Computed values

| crystal | symmetry | method | bulk modulus [GPa] |
|---|---|---|---|
| YRh2NiB | #123 | HSE06 | 188 |
| Mo2WAl | #123 | PBEsol | 236 |
| AgLa2C3O9F | #187 | PBEsol | 104 |
| FrAu3S2 | #164 | PET-MAD-S 1.6 (machine-learned potential) | 11 |
| KAgMgSeS | #2 | PET-MAD-S 1.6 (machine-learned potential) | 18 |
| Sr2Mg2Ag4AlIn3 | Cm | PBEsol | 52 |
| Sc4GaB3O12 | #2 | MACE-MPA-0 (machine-learned potential) | 64 |
| Ca2HgCuP2 | #187 | PET-MAD-S 1.6 (machine-learned potential) | 63 |